Calculated properties

parallel bilayer of BN with its upper layer shifted 1/6 of the cell's long diagonal from Ab Ab stacking, under a vertical pressure of 2 GPa, sites lettered from the bottom, anions in capitals, Ab Bc is at 1/3 by r²SCAN+rVV10 (remark: not checked against measurements) -> energy (enthalpy) relative to Ab Bc stacking 24.66 meV per unit cell, distance from the top atomic plane of the lower layer to the bottom atomic plane of the upper layer 3.275 angstrom, electrostatic potential difference (vacuum above minus vacuum below) 42.0 mV